bare cubic TaN(100), distorted, MoCl5 adsorbed on a full inhibitor layer of bis(dimethylamino)dimethylsilane (bound by SiMe2(NMe2)2 → SiC4H12N* + C2H6N*; 1.3 per nm²), 1.54 nm² cell by r²SCAN+rVV10 (remark: the ideal slab's distortion is peculiar to this cell) → nearest-neighbor distance from the molecule's Cl to surface Ta 2.42 Å, height of the precursor Mo atom above the topmost heavy atom of the undisturbed layer -1.6 Å, total Bader charge of the adsorbed molecule -1.85 e